DFT results

With r2SCAN, we obtain for the point defect Te_Sb (site 1 of 2) in AsSb3Sn2Zn2 (No. 5) (substituted fraction x = 1/12) a lattice constant a of 13.86 Å, a lattice constant b of 6.241 Å, a lattice constant c of 6.237 Å, a mean distance from the doped site to its 4 nearest neighbours of 2.849 Å and a change in volume per atom of 1.108 %. With OFR2, we obtain for the point defect Na_Ca in Ba2BiCaO6 (No. 148) (substituted fraction x = 1/4) (remark: doubtful: it includes the strain energy of another functional's geometry) a substitution energy of 5.0 eV. Calculations on the (110) surface of Hf4NiGe4 (C2/m) (10.4 Å film) with PBEsol yield a density of states within about 0.2 eV of the Fermi level of 0.629 states/eV per atom. Calculations on the (110) O6PbRa2Te surface (No. 225) (12.3 Å slab) with r2SCAN (remark: doubtful: the cell isn't fully relaxed) yield an electron affinity of 2.9 eV.